Simulation summary

When a (001) film of MgCd4O5 (about 9 Å thick, with Zn for the outermost Cd) is calculated with HSE12s, the electron affinity is 4.36 eV.

When Mg₃RuPd₂Sn₃ [P-62m] is calculated with PET-MAD-S 1.6 (machine-learned potential), the frequency of the lowest Γ-point optical mode (negative values denote imaginary frequencies) is 92.93 cm^-1.

When substitutional P on the N site (next to 3 Mo and 3 W) in WMo₂CrN₄ [P-6m2] (1 in 16) is calculated with hybrid DFT (HSE06) (remark: doubtful: the cells may differ in a second way, such as a distortion that only some of them made, so their differences needn't come from the stated change), the substitutional energy is 2.45 eV.

We ran DFT (r2SCAN) on a Sr₂AgAl(010) slab [P2₁/m] (4.7 Å film) and found that its density of states N(E) averaged over approximately E_F ± 0.2 eV is 0.781 states/eV per atom.

When a neutral native Sc interstitial in scandium sesquiselenide [R-3] (40-atom cell, Sc-rich) is calculated with hybrid DFT (HSE06) (remark: doubtful: it includes the strain energy of another functional's geometry), the E_form is -1.09 eV.

We ran WC on a CrMnCoSi(110) slab [F-43m] (4.0 Å film) (remark: doubtful: the run may have ended in a false, metastable or unconverged electronic or spin state) and found that its density of states N(E) averaged over approximately E_F ± 0.2 eV is 1.196 states/eV per atom, its spin polarization near E_F is 7.03 % and its largest local spin magnetic moment μ_spin is 2.912 μB.

When the (11-20) surface of KUF6 [R-3] (3.8 Å film) is calculated with EV93, the largest local spin magnetic moment μ_spin is 1.074 μB.

We ran DFT (PBEsol) on a neutral Pd vacancy (site 1 of 4) in Pd5Bi2 [P-1] (28-atom cell) and found that its density of states N(E) averaged over approximately E_F ± 0.4 eV is 0.510 states/eV per atom.